MgCu$_{2}$GeSe$_{4}$ in I-42m, #121 by HISS -> computed smallest direct gap 1.740 eV, hole mass (harmonic mean over directions) 0.375 m_e
vanadium titanium silicide VTiSi$_{4}$ in F222, #22 by rMS-RPBEl -> density of states within about 0.2 eV of the Fermi level 0.321 states/eV per atom
magnesium silver chloride MgAgCl$_{3}$ in P-31m, #162 by N12 -> computed smallest direct gap 3.444 eV
ZrGa2-type TiAl$_{2}$, point defect Co$_{\mathrm{Al}}$ (site 3 of 3), 1 out of 24 by hybrid DFT (HSE06) -> density of states within about 0.4 eV of the Fermi level 0.389 states/eV per atom
MgPtO3 in R3c, (11-20) surface, 7.7 Å film by BEEF-vdW (remark: doubtful: the gap is so narrow that the bands may be crossed or inverted) -> computed smallest direct gap 0.142 eV
Fe5Co3 in I4/mmm, (100) surface, 5.9 Å film by HISS (remark: doubtful: the cells may be in different spin or electronic states, so their differences needn't come from the stated change) -> work function 4.6 eV
platinum pernitride in Pa-3, #205, point defect Mn$_{\mathrm{Pt}}$, Mn doping level: 12.5% by hybrid DFT (HSE06) -> computed widest gap near the Fermi level 1.276 eV, computed gap between filled and empty levels 1.276 eV, net spin moment of the cell 3 μB, largest spin moment on one atom 3.229 μB
intermetallic Mo$_{6}$PtAl in P-4m2, #115, point defect Mo$_{\mathrm{Pt}}^{0}$, supercell size: 32 atoms, reference: pure elements by r2SCAN+SOC (remark: doubtful: it includes the strain energy of another functional's geometry) -> formation energy 0.8 eV
Ti2MoP2 in P4/mbm by DFT-PBEsol -> density of states within about 0.4 eV of the Fermi level 0.607 states/eV per atom, shear modulus (Hill average) 111.6 GPa, Young's modulus (Hill average) 280.5 GPa, elastic constant C11 342.7 GPa, elastic constant C12 113.2 GPa, elastic constant C13 134.7 GPa
AlAsSe$_{3}$ in C2/m, #12, point defect Vac$_{\mathrm{Al}}^{0}$, 30-atom supercell by DFT (LDA) -> computed widest gap near the Fermi level 0.628 eV, computed gap between filled and empty levels 0.000 eV
AlB$_{2}$N$_{2}$P in I-4m2, #119 by hybrid DFT (HSE06) -> computed smallest direct gap 2.336 eV
Nb3WAl2C2 in P3m1, Si substituting for C (next to 6 Nb), 1 in 8 by DFT (r2SCAN) -> density of states within about 0.4 eV of the Fermi level 0.374 states/eV per atom